Computed values

[r2SCAN+rVV10] amorphous Ag–Se (5 at.% Ag and 95 at.% Se) (remark: a learned potential made the glass; this method failed its lab check; its conductivities tend to be low): κ_AF at 100 K = 0.136 W m⁻¹ K⁻¹, κ_AF at 150 K = 0.142 W m⁻¹ K⁻¹, κ_AF at 200 K = 0.144 W m⁻¹ K⁻¹, κ_AF at 250 K = 0.145 W m⁻¹ K⁻¹, κ_AF at 400 K = 0.146 W m⁻¹ K⁻¹, κ_AF at 500 K = 0.147 W m⁻¹ K⁻¹